First-principles data

- InGaAs2, recoiling In atom, CuAu-ordered zinc blende structure, bonded to 4 As, 144-atom cell at 0 K, kicked along [-0.48 -0.73 1], 14° from pointing at a bonded neighbour, on a line that passes 0.6 Å from the As atom 2.5 Å ahead, one trajectory after a recoil of 10.9 eV: r²SCAN molecular dynamics closest approach between any gallium atom and any indium atom in the cell 2.52 Å, d_min(In–In) reached in the cell 3.59 Å